First-principles data

DFT (r2SCAN) predicts that a dilute Rh impurity in ordered Co3Ge0.5Si0.5 in P4/mmm, no. 123 has a volume change per Rh solute atom of 5.1 Å3.